Calculated properties

## gas-phase insertion reaction of GeH2 with SiCl4 giving GeH2ClSiCl3
PBE0-D3(BJ)//ωB97X-D3(BJ) results
remark: the same calculation in ωB97M-V missed its lab check on activation energies
H(TS) − H(separated reactants) at 298 K on the singlet (S = 0) surface: -7.1 kJ mol⁻¹

## aqueous Si(OSiH3)F2-OSiH3 + HF reaction (Si–O cleavage, SiO2 cluster model), extra explicit waters: 2, etchant: 1 M, mechanism: associative
ωB97M-V/SMD//B3LYP-D4 results
remark: this method missed its lab check
decadic logarithm of the Eyring–Polanyi rate per bond in s⁻¹ at 25 °C with etchant at 1 mol dm⁻³: 5.7
log_10 of the per-bond second-order Eyring rate constant (M⁻¹ s⁻¹) at 25 °C in the dilute limit: 5.7

## InGaZnO4 (space group R3m) doped with 1.4×10²¹ cm⁻³ P on 11.1% of the Ga sites, crystal with separate Ga and Zn layers, neutral dopants in a periodic supercell, undoped r2SCAN lattice parameters, C_s site symmetry, without SOC
LAK on r2SCAN geometries results
remark: the same calculation in HSE06 missed its lab check; another form is close in energy, and other methods may prefer it
calculated band gap change of the undoped host at the same electron concentration in a jellium background: 0.033 eV
absorption-edge upshift ΔE (undoped host + jellium, same electron concentration n): 1.894 eV
conductivity effective mass of the undoped host with an equal electron concentration in jellium: 0.623 m₀
Drude plasma frequency of the pristine host with the same electron concentration and a uniform compensating background: 2.46 eV

## zircon-type HfSiO4, Si_Hf-La_Hf pair, charge -2, spin 1/2, about C1 symmetry, nucleus: O with 1 Si at 1.60 Å and 1 Hf at 2.10 Å, 2.6 Å from the atom with the most spin
r2SCAN on HSE06 geometries results
C_Q(¹⁷O): -2.52 MHz
spin-up minus spin-down electron count in the atom's Voronoi cell: 0.045 electrons

## hydroxylated wurtzite ZnO(10-10) bearing terminal OH, bridging OH and H2O at 3.0, 3.0 and 3.0 per nm² respectively, C atom (in C2H6In; bonded to 3 H and In; one of 2 alike) of the adsorbed product of the step O-H* + InMe3 → O-InMe2* + CH4, surface coverage 0.75 nm⁻²
r2SCAN ΔSCF on r2SCAN+rVV10 geometries results
remark: not checked against measurements; the product may have lower forms
C 1s core-level shift relative to C bonded to 3 H and In in gas-phase InMe3: -0.69 eV
initial-state part of the C 1s shift relative to C bonded to 3 H and In in gaseous InMe3: 0.23 eV
final-state contribution to the C 1s core-level shift vs. C bonded to 3 H and In in gas-phase InMe3: -0.92 eV

## bare Ru(0001) surface, ordered monolayer of the sulfonic acid C10H5F17O3S (R-SO3H → RSO3* + ½ H2, R = 1H,1H,2H,2H-perfluorodecyl), 1-molecule cell, 2.27 molecules/nm²
BEEF-vdW on rev-vdW-DF2 geometries results
remark: this kind of calculation missed its lab check; such changes were mostly too negative
ΔWF upon coating: -0.64 eV

## tetragonal rutile SnO2, Tc_Sn, charge 0, spin 3/2, about D2h symmetry, nucleus: O with 3 Sn at 2.06 to 2.07 Å, 3.81 Å from the atom with the most spin, mean of 4 alike
HSE06 results
site-projected net spin of p character (PAW sphere): 0.004 electrons

## Cu (Fm-3m, No. 225), Co-Ti complex formed by replacing two Cu atoms with one Co and one Ti, spin-up/spin-down pair at r = 2.48 Å, sites 2.53 Å apart in the undistorted lattice, 4 matrix atoms neighbouring both, periodic cell of 108 sites
r²SCAN results
V_rel(pair) − ΣV_rel(isolated defects): -0.9 Å³
largest shift in position of any host atom: 0.06 angstrom
Bader charge on Co: 0.00 e
nearest Co–Cu separation: 2.53 angstrom
off-centre shift of cobalt relative to its lattice site: 0.01 angstrom
Bader charge on Ti: 1.38 e

## amorphous multicomponent oxide with In, Ga and Zn cations in a mole ratio of 1:3:6, O atom (bonded to 1 Ga and 2 Zn; 2.86 Å from the defect) at an O vacancy holding one H (charge +1; as H on metal; the missing O was bonded to 1 Ga and 2 Zn; nearest metals Zn at 1.8 Å, Ga at 1.8 Å, Ga at 2.8 Å, Zn at 2.9 Å and Zn at 3.4 Å)
HSE06 on r2SCAN geometries results
remark: such values missed their lab check; a learned potential made the glass
C_Q (e²qQ/h) of ¹⁷O: -3.70 MHz

## SiH3CH3 adsorbate on the Si-terminated (111) surface of CoSi2 precovered with 4.0 C₅H₅ per nm², surface cell area 1.49 nm²
rev-vdW-DF2 results
remark: the layer has a lower arrangement that the search missed
intramolecular C–H bond length of the adsorbed species: 1.10 angstrom
intramolecular C–Si bond length of the adsorbed species: 1.88 angstrom
r_max(Si–H), adsorbate-internal bonds: 1.50 angstrom

## amorphous In-Ga-O with In:Ga = 3:1, O atom (bonded to 3 In and 1 Ga at 2.06 to 2.22 Å), quenched structure 6, no defects
LAK on r2SCAN geometries results
remark: such values missed their lab check; a learned potential made the glass
C_Q (e²qQ/h) of ¹⁷O: 1.65 MHz

## gas-phase dissociative ionization e⁻ + MoCpBr2 → MoBr2⁺ + Cp + 2 e⁻
CCSD(T)//ωB97X-D3(BJ) results
remark: not checked against measurements
0 K thermochemical threshold energy: 12.45 eV

## amorphous In-Ga oxide (In:Ga = 1:5), O atom (bonded to 1 In and 2 Ga; 2.84 Å from the defect) at an O vacancy holding two H (charge 0; as two H on metals; the missing O was bonded to 3 Ga; nearest metals Ga at 1.9 Å, Ga at 2.0 Å, Ga at 2.1 Å, Ga at 3.7 Å and Ga at 3.9 Å)
r²SCAN results
remark: such values missed their lab check; a learned potential made the glass
C_Q (e²qQ/h) of ¹⁷O: 5.48 MHz
η (EFG): 0.68

## (101) face of α-cristobalite (SiO2) bearing 4.9 single silanols (≡Si–OH) per square nanometre, reaction O-GeF3* + H2O → O-GeF2(OH)* + HF (co-reactant's ligand exchange; following O-H* + GeF4 → O-GeF3* + HF; the grafted Ge is bonded to one O of the surface), 1.63 nm² supercell
rev-vdW-DF2//r2SCAN+rVV10 results
remark: r2SCAN+rVV10 missed its lab check on barriers; a higher saddle may lie on the way
E_a (from the adsorbed state): 0.38 eV
transition state energy E_TS referenced to the non-interacting reactants: -0.35 eV
reverse barrier from the adsorbed products: 0.37 eV
overall barrier for reaction and desorption, taken as the largest uphill energy difference from any earlier to any later state: 0.68 eV

## entrance-channel complex of the gas-phase HfFI3 + HF → HfF2I2 + HI protolysis, spin singlet
PW6B95-D3(BJ)//ωB97X-D3(BJ) results
remark: not checked against measurements
relative enthalpy at 298 K (vs. separated reactants): -27.0 kJ mol⁻¹

## Mg interstitial in a-Cu50Zr50, initial guess: largest voids, structure relaxed, mean across sites
r²SCAN results
remark: this method missed its lab check; a learned potential made the glass; single hops understate the barrier to diffusion
lowest barrier for a single hop: 0.73 eV

## amorphous In-Ga-O with In:Ga = 1:2, O atom (bonded to 1 In and 3 Ga; 3.38 Å from the defect) at an O vacancy (charge +2; the missing O was bonded to 2 In and 2 Ga; nearest metals In at 2.0 Å, Ga at 2.3 Å, Ga at 2.4 Å, In at 2.5 Å and In at 3.5 Å)
LAK on r2SCAN geometries results
remark: such values missed their lab check; a learned potential made the glass
C_Q (e²qQ/h) of ¹⁷O: 1.48 MHz

## WSi2 (I4/mmm, No. 139), Y in solid solution, chemical potentials bounded by the elemental phases or spontaneous vacancy formation, competing compounds not considered
RPBE on r2SCAN geometries results
remark: the same calculation in r2SCAN missed its lab check; may not be converged with the cell's size; this route is in doubt
W-rich equilibrium activation enthalpy of diffusion via V_W, with its most stable site as the zero of energy: 8.32 eV
activation energy for W-vacancy-mediated diffusion at equilibrium under Si-rich conditions, referenced to the most stable site: 7.41 eV

## clean Ir(111) surface, band of the antisymmetric B-F stretch of F bonded to B (one mode per cell) at the reacting site before the step F* + BF2* → BF3 (earlier: BF3 dissociates at its bond to F), cell area 1.0 nm²
rev-vdW-DF2 results
mean internuclear distance r of the bonds taking part in the stretch: 1.334 angstrom

## (100) surface of Si0.5Ge0.5, reconstructed p(2×2) with buckled dimers and initially bare, after adsorbing 6.5 Cl per square nanometre, reaction 1/2 Cl2(g) → Cl(surface), 1.23 nm² surface cell
rev-vdW-DF2//r2SCAN+rVV10 results
remark: r2SCAN+rVV10 missed its lab check on metals; one random arrangement of the alloy
average reaction energy from zero to this coverage: -2.25 eV
mean reaction energy between 4.9 nm⁻² and this coverage: -2.16 eV

## bare Ni(111) surface, ordered monolayer of the alkyne C12H5F17 (R-C≡CH → RCC* + ½ H2, R = 1H,1H,2H,2H-perfluorodecyl)
BEEF-vdW on rev-vdW-DF2 geometries results
remark: this kind of calculation missed its lab check
most stable coverage by energy per molecule (among 2.4, 2.75 and 3.21): 2.75 molecules/nm²

## hydroxylated monoclinic ZrO2(-111), with 2.3 terminal OH, 2.3 bridging OH and 2.3 H2O per nm², reaction O-H* + ZrCp(NMe2)3 → O-Zr(C5H5)(NMe2)2* + HNMe2 (first ligand exchange), 1.33 nm² cell
r2SCAN+rVV10 results
length of the newly formed Zr-O bond in the product: 2.30 angstrom

## Bi at the Mo(110)/α-quartz SiO2(0001) coincidence interface with O-terminated SiO2, most open Mo site substituted (one solute per 1.19 nm²), 17:6 commensurate cells, misorientation 4.7°, SiO2 strains -0.9% and -4.3%
r²SCAN results
remark: not checked against measurements; an idealized interface, with no sites tried inside the SiO2; the partner has distorted
energy of the segregated solute minus that of the solute on a substitutional site in bulk Mo: -0.86 eV

## the reaction 2 MoOCl4(g) + 4 H2(g) + 4/3 NH3(g) → Mo2N(s) + 1/6 N2(g) + 8 HCl(g) + 2 H2O(g)
optB88-vdW//rev-vdW-DF2 results
remark: this method missed its lab check, putting depositions too far uphill
reaction energy from total electronic energies: 2.21 eV
reaction Gibbs energy at 200 °C with all gaseous species at partial pressures of 1 bar: 0.15 eV
reaction Gibbs energy at 300 °C with all gaseous species at partial pressures of 1 bar: -0.27 eV
reaction Gibbs energy at 400 °C with all gaseous species at partial pressures of 1 bar: -0.69 eV